adsorbate-free Ir(111) surface, ordered monolayer of the thiol C11H24OS (R-SH → RS* + ½ H2, R = 11-hydroxyundecyl) by optB88-vdW on rev-vdW-DF2 geometries (remark: not checked against measurements; a thicker slab probably binds a little more strongly; a small difference, which magnifies errors) => reaction energy per added molecule (on going from 3.93 to 4.49 per nm², negative if favourable) -3.0 eV, reaction energy per added molecule (on going from 4.49 to 5.24 per nm², negative if favourable) -1.4 eV
a-Al2O3/a-InGaZnO4 stack, O vacancy with added S (charge 0; 1.6 Å into the amorphous InGaZnO4 from the interface; nearest its centre are S at 0.0 Å, Ga at 2.3 Å and In at 2.5 Å) in a stack by PBEsol on HSE06 geometries (remark: atoms' shifts narrowly missed their lab check; one small model of the interface) => initial-state O 1s binding-energy shift caused by the defect (one atom 3.4 Å from the defect's centre) 0.21 eV, initial-state Zn 2p binding-energy shift caused by the defect (one atom 3.5 Å from the defect's centre) 0.12 eV, initial-state Al 2p binding-energy shift caused by the defect (one atom 3.5 Å from the defect's centre) 0.14 eV
the aqueous cleavage of the Si-Si bond of Si(OH)3-Si(OH)3 (a cluster model of silicon) by water, 3 further explicit waters, in pure water, associative path by r2SCAN-D4/SMD//B3LYP-D4 (remark: this method missed its lab check; in ωB97M-V/SMD it lies below a neighboring minimum, so is no barrier from that side) => Gibbs energy of the first transition state relative to the separated reactants (Si-O forms and 2 H transfers, 25 °C) 66.0 kJ/mol
Si(100)-(2×1) surface made up of H–Si–Si–NH2 dimers with all NH2 groups on one side of the row, band of the rock of CH2 bonded to C and N (mixed with the rock of CH3 bonded to C; one mode per cell) at the reacting site after the step N-H* + Hf(NEtMe)4 → N-Hf(NEtMe)3* + HNEtMe, cell area 1.2 nm² by GGA-PBEsol (remark: the product may have lower forms) => harmonic wavenumber 752 cm-1
TiSi (Pnma), dissolved Ga, rich limits set by the pure elements or spontaneous vacancies, ignoring other compounds by PBEsol on r2SCAN geometries (remark: not checked against measurements) => equilibrium activation energy of diffusion as an interstitial, from its most stable site (Ti-rich) 7.03 eV, equilibrium activation energy of diffusion as an interstitial, from its most stable site (Si-rich) 5.33 eV
a-InGaO (In:Ga = 1:2), O atom (bonded to 3 In; 1.45 Å from the defect) at interstitial H (charge -1; as a hydroxyl; nearest metals In at 2.5 Å, In at 2.5 Å, Ga at 2.5 Å, Ga at 2.6 Å and In at 2.6 Å) by HSE06 on r2SCAN geometries (remark: such values missed their lab check; a learned potential made the glass; metals trap two of the electrons, and in HSE06 such forms are almost never as stable as charge +1) => quadrupole coupling C_Q of ¹⁷O 4.10 MHz
the aqueous cleavage of the Si-O bond of Si(OH)F2-OH by HF, 3 further explicit waters, etchant at 1 mol/L, associative path by DLPNO-CCSD(T)/CBS//B3LYP-D4 plus ωB97M-V/SMD solvation (remark: this method missed its lab check) => Gibbs energy of the first intermediate relative to the separated reactants (adduct, 25 °C) 18.3 kJ/mol, Gibbs energy of the second intermediate relative to the separated reactants (adduct, 25 °C) 12.9 kJ/mol, Gibbs energy of the product complex relative to the separated reactants (25 °C) 11.2 kJ/mol
La-doped HfO2/SiO2 gate stack on Si(001), Si atom (bonded to 1 B at 2.08 Å and 3 Si at 2.38 to 2.46 Å; bonded to the added B; 1.6 Å into the Si from the Si/SiO2 interface at the channel's lower face) at a Si dangling bond (backed by two Si and one O) with B in place of the Si (charge 0; 1.0 Å into the Si from the Si/SiO2 interface at the channel's lower face) in a stack by HSE06 ΔSCF (remark: atoms' shifts narrowly missed their lab check; one small model of the interface; the frozen core made Si's shifts 12% too large in test molecules) => core-level Si 2p binding-energy shift (relative to the mean line inside the Si without the defect) 0.03 eV